## methylated a-SiO2 (SiOCH model) with 2.8 Si-CH3 and 1.4 OH per nm², reaction [C5H8O2]H* + RuO4 → [C5H8O2]ORuO2(OH)* at a full inhibitor layer of pivalic acid (bound by tBuCOOH + OH* → C5H9O2* + H2O; 0.7 per nm²), 1.45 nm² cell, gas at 10 Pa
transition-state theory on r²SCAN+rVV10 results
remark: not checked against measurements; one patch of a glass that a learned potential made; the slab may have a lower form; with estimated vibrations
log10 of the site-normalised net rate (s⁻¹) at 150 °C, parallel reactions not considered: -7.0
log10 of the site-normalised net rate (s⁻¹) at 250 °C, parallel reactions not considered: -5.6
log10 of the site-normalised net rate (s⁻¹) at 350 °C, parallel reactions not considered: -4.7

## Gd-doped wurtzite Al0.75Sc0.25N with Gd on 12.5% of cation sites, stress-free, one quasi-random Al30Sc12Gd6N48 cell
PBEsol results
remark: not checked against measurements
lattice parameter a: 3.328 Å
unit-cell edge c: 5.035 Å

## InGaZnO4 (space group P2/m), Se on O's site, with its cations ordered, on the O site with 2 Ga + 2 Zn neighbours at a mean 2.03 Å, net spin 1 μB at charge +3 and 0 μB at charge +2, in a metastable form at charge +3
HISS + one-dimensional multiphonon theory with HSE06 coupling results
remark: one charge is never the lowest (negative U); the carrier changes its orbital on the way; the repulsion is overstated; such values missed their lab check badly, and real capture can be far faster
hole trapping cross-section at 300 K, direct multiphonon mechanism, trap charge +2 before capture: 9.3e-23 cm²

## aminated monoclinic HfO2(001), with 3.8 bridging NH2 and 3.8 bridging OH per nm², reaction N-H* + Hf(NMe2)4 → N-Hf(NMe2)3* + HNMe2 (first ligand exchange), 1.06 nm² cell
r²SCAN+rVV10 results
zero-point energy correction to the activation energy from the adsorbed state: -0.10 eV
ZPE correction to the apparent activation barrier, measured from the separated reactants: -0.09 eV
ZPE correction to the adsorption energy of the unreacted adsorbed state: 0.01 eV
ΔZPE of reaction (separated reactants → separated products): -0.02 eV

## the reaction TiCpNCl3* → TiCpNCl2* + Cl* on N/Ti-terminated TiN(100)
rev-vdW-DF2 results
remark: this method puts whole depositions too far uphill
reaction energy for separately adsorbed reactants and products: 0.00 eV

## bismuth-doped silicon (Fd-3m) with a substitutional dopant concentration of 3.9×10²⁰ cm⁻³ (0.781 at.%), periodic array of neutral dopants, at the undoped r2SCAN lattice, no spin-orbit coupling
r2SCAN results
remark: not checked against measurements
free electrons per dopant: 1

## tetragonal Mo5 Si3 (space group I4/mcm), antisite molybdenum on the silicon sublattice, site of multiplicity 8 and symmetry m.2m
PBEsol + dilute-defect thermodynamics results
remark: not checked against measurements
effective formation energy at 300 °C in the stoichiometric crystal: 1.33 eV
effective defect formation energy E_f,eff from the local Arrhenius slope of concentration at 300 °C, off-stoichiometric with 0.2 at.% excess Mo: 0.00 eV
effective defect formation energy E_f,eff from the local Arrhenius slope of concentration at 300 °C, off-stoichiometric with 0.2 at.% excess Si: 2.70 eV

## amorphous In-Zn oxide (In:Zn = 2:1), O atom (bonded to 3 In; 3.18 Å from the defect) at interstitial H (charge +1; as a hydroxyl; nearest metals Zn at 2.3 Å, In at 2.6 Å, In at 2.6 Å, Zn at 2.6 Å and In at 2.9 Å)
HSE06 on r²SCAN geometries results
remark: such values missed their lab check; a learned potential made the glass
oxygen-17 quadrupolar coupling C_Q: 5.01 MHz

## W_Si in IrSi(011) (Si termination, depth 1.5 Å), axes b < a < c
r²SCAN+rVV10 on rescaled rev-vdW-DF2 geometries results
remark: the same calculation in rev-vdW-DF2 missed its lab check on pure metals; a whole plane shifted sideways, so it may depend on the slab's size; reference state: a whole plane shifted sideways, so it may depend on the slab's size
seg. energy (ref. like site at depth 4.5 Å, negative favors this site): -0.01 eV

## C2H6(ads) → C2H5(ads) + H(ads) on Ti5Si3(0001) with mixed Si/Ti termination
harmonic transition-state theory on RPBE//rev-vdW-DF2 results
remark: its magnetic state may differ from rev-vdW-DF2's; the program warned about an electronic state
log10 of the backward rate constant in site⁻¹ s⁻¹ at 300 °C and unit coverages: -5.4
log10 of the probability of reaction per surface impingement from the gas at 300 °C: -10.6

## nickel-doped ZrO2 in the polar Pca2_1 phase, Ni on 9.38% of cation sites with compensating V_O on 4.69% of O sites, stress-free, one quasi-random Zr29Ni3O61 cell, uniform polarization reversal through the tetragonal structure
r²SCAN+rVV10 results
remark: this method missed its lab check; probably an upper bound; real films switch at far lower fields
homogeneous-switching coercive field from the path's steepest slope, forward: 5.6 MV/cm
intrinsic switching field from the maximum slope of the energy path, backward: 3.5 MV/cm

## amorphous phase of In-Ga-Zn-O with 1:3:6 cation stoichiometry, O atom (of a hydroxyl; neighbours Zn at 1.97 Å (which has 4 O), Zn at 2.18 Å (4 O), In at 2.20 Å (6 O); H at 0.974 Å; 0.97 Å from the defect) at interstitial H (charge -1; as a hydroxyl; nearest metals Zn at 2.5 Å, Zn at 2.6 Å, In at 2.7 Å, Ga at 3.0 Å and Zn at 3.0 Å)
HSE06 on r²SCAN geometries results
remark: such values missed their lab check; a learned potential made the glass; it may ionize in a larger cell; metals trap two of the electrons, and in HSE06 such forms are almost never as stable as charge +1; includes a lasting rearrangement of the glass
oxygen-17 quadrupolar coupling C_Q: -6.25 MHz
EFG asymmetry parameter η: 0.75

## amorphous phase of In-Ga-Zn-O with 1:1:2 cation stoichiometry, O atom (of those within 4 Å) whose 1s level changes most at an O vacancy holding one H (charge +1)
LAK ΔSCF on r²SCAN geometries results
remark: not checked against measurements; a learned potential made the glass; some sites include a lasting rearrangement of the glass
site-to-site variation (1σ) in the O 1s core-level shift across 17 sites: 0.44 eV

## O vacancy with added S near the amorphous HfO2/amorphous In2O3 interface, 1.0 Å into the amorphous HfO2 from interface 1
HSE06 results
remark: one site in one model
net spin magnetic moment in charge state +2: 0.00 μB
d(S–O), shortest bond of the S atom, q = +2: 1.638 Å
partial charge of the sulfur atom from intrinsic atomic orbitals, charge state +2: 0.20 e

## the reaction AlH2Cl* → AlH2* + Cl* on Al-terminated RuAl(100)
rev-vdW-DF2 results
remark: this method missed its lab check
Ea from the adsorbed reactant: 0.50 eV
apparent activation energy relative to the gas-phase reactant: -1.94 eV

## hexagonal Al1 N1 (space group P6_3mc), I2-type BSF on (0001), in a short supercell
r2SCAN results
dilatation normal to the fault plane: 0.067 Å

## bare Mo(110), reaction Hf(NMe2)4 → Hf(NMe2)3* + NMe2* (Hf(NMe2)4 = tetrakis(dimethylamido)hafnium) at a full inhibitor layer of pyridine (bound by pyridine → C5H4N* + ½ H2; 4.6 per nm²), less one molecule per cell,, 1.54 nm² cell, gas at 10 Pa
transition-state theory on r²SCAN+rVV10 results
remark: not checked against measurements; with estimated vibrations
log10 A (s⁻¹), reaction from the adsorbed state, 250 °C: 9.0
log10 of the first-order rate constant for reaction of the adsorbed species, in s⁻¹, at 250 °C: -8.9

## SiFCH3* → CH3* + SiF* on Ru(0001)
RPBE//rev-vdW-DF2 results
remark: not checked against measurements
reaction energy for separately adsorbed reactants and products: -0.16 eV

## isolated neutral Zn–W atom pair, lowest electronic state found
scalar-relativistic r²SCAN results
energy separation of the two lowest-lying electronic configurations found at an internuclear distance of 1.1 Å: 0.06 eV
energy separation of the two lowest-lying electronic configurations found at an internuclear distance of 1.2 Å: 0.12 eV
energy separation of the two lowest-lying electronic configurations found at an internuclear distance of 1.3 Å: 0.02 eV
energy separation of the two lowest-lying electronic configurations found at an internuclear distance of 1.4 Å: 0.24 eV
energy separation of the two lowest-lying electronic configurations found at an internuclear distance of 1.5 Å: 0.51 eV
energy separation of the two lowest-lying electronic configurations found at an internuclear distance of 1.6 Å: 0.28 eV

## the reaction Ni(dmap)2* → Ni(dmap)* + dmap* on Al/Ni-terminated NiAl(110), dmap: 1-dimethylamino-2-propoxide
RPBE//rev-vdW-DF2 results
remark: the barrier may be far too high, as the path may not begin at the reactant's lowest pose; DFT didn't follow the whole path
Ea from the adsorbed reactant: 0.78 eV
apparent activation energy relative to the gas-phase reactant: 0.49 eV

## amorphous In-Ga-Zn oxide (In:Ga:Zn = 5:1:6), O atom (bonded to 2 In, 1 Ga and 1 Zn; 2.87 Å from the defect) at an O vacancy holding one H (charge +1; as H on metal; the missing O was bonded to 1 In, 1 Ga and 1 Zn; nearest metals Zn at 1.8 Å, Ga at 2.0 Å, In at 2.7 Å, Zn at 3.3 Å and Zn at 3.4 Å)
r2SCAN results
remark: not checked against measurements; a learned potential made the glass; without the cell's charged background, about 0.2 eV higher per unit of positive charge; with the core hole its sign may differ
initial-state chemical shift of the O 1s binding energy from its mean in the defect-free film: 0.06 eV
change in the atom's initial-state O 1s binding energy on introducing the defect: -0.07 eV

## adsorbate-free W(110), surface W atom (bonded to 10 W, and to 2 C of the adsorbate; 0.2 Å above the adsorbate-free surface's top heavy atom; one of 2 alike) beside intact adsorbed Mo(CO)6, coverage 0.88 per nm²
RPBE ΔSCF on r²SCAN+rVV10 geometries results
remark: its lab check passed, but had no case like this; at best metastable, as a reacted form is lower
BE(W 4f7/2) relative to the Fermi edge with single-line experimental calibration: 31.51 eV
W 4f7/2 relative binding energy (substrate line set to zero): 0.12 eV

## isolated neutral N–Si atom pair, lowest electronic state found, spin-unrestricted
scalar-relativistic CCSD(T) results
remark: unlike r2SCAN's
net number of unpaired electrons at 0.1 Å: 1

## amorphous gallium zinc oxide with an atomic Ga:Zn ratio of 5:1, O atom (bonded to 3 Ga; 3.68 Å from the defect) at an O vacancy holding one H (charge +1; as H on metal; the missing O was bonded to 2 Ga and 2 Zn; nearest metals Ga at 1.9 Å, Zn at 2.0 Å, Zn at 2.3 Å, Ga at 2.4 Å and Ga at 3.2 Å)
HSE06 on r²SCAN geometries results
remark: such values missed their lab check; a learned potential made the glass
oxygen-17 quadrupolar coupling C_Q: 6.14 MHz